Simulation summary

Formula  Symmetry  System  Functional  Result
CoSn2  I4/mcm  Cu substituting for Co, 1 in 8  DFT (r2SCAN)  a 6.340 angstrom; c 5.459 angstrom; average of the 10 shortest interatomic distances from the doping site 2.766 angstrom; volume change per atom 1.508 %
Ag3NO3Se  R3c  As at the N position (As_N), substituted fraction x = 1/4  DFT (r2SCAN)  a 8.559 angstrom; c 11.81 angstrom; mean nearest-neighbor distance d_NN of the dopant site 2.430 angstrom; volume change per atom 4.597 %